First-principles data

DFT-PBEsol gives TlNO3 in R3m an energy of formation of -0.66 eV per atom. When TlNO3 (Pnma) is measured, the formation enthalpy is -58.2 kcal/mol (298 K).

PET-OMat-S (machine-learned potential) predicts that Zn6S3Se2Te in P31m has a lowest optical phonon at the zone centre (negative if imaginary) of 55.02 cm⁻¹, a mean lattice thermal conductivity at 300 K of 8.612 W/(m K), a lattice thermal conductivity across the c axis at 300 K of 8.820 W/(m K), a lattice thermal conductivity along the c axis at 300 K of 8.194 W/(m K) and a mean lattice thermal conductivity at 300 K with a single isotope of each element of 8.894 W/(m K).

MS-B86bl gives PdAg5 in Cmmm a density of states within about 0.2 eV of the Fermi level of 0.266 states/eV per atom.

DFT-PBEsol gives HfGe2 in P6_222 (fixed TaGe2 cell) (remark: without LO-TO splitting) a top optical phonon of 261 cm⁻¹.

DFT-PBEsol gives BaSrPb2O6 in I-42m an energy of formation of -1.77 eV per atom.

DFT-HSE06 gives LiScS2 in P-3m1 a theoretical smallest direct gap of 3.476 eV.

MACE-MPA-0 (machine-learned potential) predicts that Zr4CuAg in P4/mmm has a bulk modulus of 104 GPa.

DFT-PBEsol predicts that HfNbSi4C6 in Cm has a volume of 11.7 Å³ per atom.

TPSS predicts that Ga4AlAsSb4 in R3m has a density of states within about 0.2 eV of the Fermi level of 0.034 states/eV per atom.

PBE0 gives ScInN2 in P-4m2 a volume of 14.9 Å³ per atom.

DFT-PBEsol predicts that Al3As2P in Imm2 has a longitudinal speed of sound in a polycrystal of 6.343 km/s, a transverse speed of sound in a polycrystal of 3.566 km/s and an elastic Debye temperature of 421.6 K.

PET-MAD-S 1.6 (machine-learned potential) gives SnGe5S2Te4 in Cm (uniaxial [100] strain of +2%, laterally clamped) (remark: without LO-TO splitting) a top optical phonon of 223 cm⁻¹.

MS0 predicts that tetragonal GeS2 in I-42d has a theoretical band gap of 3.08 eV. When GeS2 (phase not stated) is measured, the band gap is 3.4 eV.

PET-OMat-S (machine-learned potential) gives CaPt2GaSi in I4mm a volume of 18.3 Å³ per atom.

HISS+SOC gives Sc3Co6CdIn2 in C2/m a volume of 14.9 Å³ per atom.

DFT-HSE06 predicts that HgP2 in P6_3/mmc (remark: doubtful: it relaxed to a cell whose proportions differ from the given one's by over 8%) has a theoretical band gap of 0.48 eV.

DFT-HSE06 predicts that matlockite-type PbFBr has a theoretical band gap of 3.60 eV.

DFT-PBEsol predicts that LiMg2NS in P4/mmm has a hole mass (harmonic mean over directions) of 0.561 m_e, a shear modulus (Hill average) of 69.21 GPa, a Young's modulus (Hill average) of 164.0 GPa, an elastic constant C11 of 194.1 GPa and an elastic constant C12 of 58.11 GPa.

PBEsol on HSE06 bands + SOC predicts that Sc2O2S in P-3m1 (+1.5% biaxial strain in the (0001) plane) has an electron mobility at 300 K (mean over directions) of 56.99 cm²/(V s), an electron mobility at 300 K (in the strained plane, on average) of 62.35 cm²/(V s), an electron mobility at 300 K (normal to the strained plane) of 46.27 cm²/(V s), a hole mobility at 300 K (mean over directions) of 22.81 cm²/(V s), a hole mobility at 300 K (in the strained plane, on average) of 32.85 cm²/(V s) and a hole mobility at 300 K (normal to the strained plane) of 2.737 cm²/(V s).

PET-MAD-S 1.6 (machine-learned potential) predicts that KRh2P2 in I4/mmm has an energy of formation of -0.86 eV per atom.

DFT-PBEsol predicts that TiSi2C3 in Imm2 has a volume of 11.2 Å³ per atom.

MACE-MPA-0 (machine-learned potential) gives Al2SbBi in P-4m2 a highest zone-centre vibration of the computed cell of 278.5 cm⁻¹.

optPBE-vdW gives W2SeSTe2 in Pm an energy of formation of -0.33 eV per atom.

DFT-PBEsol gives CsVOBrCl3 in P1 ((100) biaxial strain, ε = +2%) a lowest optical phonon at the zone centre (negative if imaginary) of 35.76 cm⁻¹.

PET-OMat-S (machine-learned potential) predicts that Ru2NiCu in R-3m has an energy of formation of 0.23 eV per atom.

WC predicts that AuInSe2 in R3m has a density of states within about 0.2 eV of the Fermi level of 0.307 states/eV per atom and a mean Fermi velocity of 3.684 10⁵ m/s.

DFT-PBEsol predicts that SrVF6 in R-3m (+2% biaxial strain in the (11-20) plane, other dimensions held) has a lowest optical phonon at the zone centre (negative if imaginary) of 40.68 cm⁻¹.

r2SCAN+SOC predicts that Pd3Zn in I4/mmm has a density of states within about 0.2 eV of the Fermi level of 0.703 states/eV per atom and a mean Fermi velocity of 2.882 10⁵ m/s.

DFT-PBEsol gives ordered Mg0.25Zn0.75Te in R3m an energy of formation of -0.49 eV per atom.

DFT (LDA) predicts that LiYPdSi in F-43m has a volume of 15.8 Å³ per atom.

DFT-HSE06 gives SrLa in P4/nmm (fixed CaLa cell) (remark: doubtful) a mean Fermi velocity of 2.294 10⁵ m/s.

DFT-r2SCAN gives BaPdSiGe2 in I4mm ((100) biaxial strain, ε = +1%) a theoretical band gap of 0.00 eV.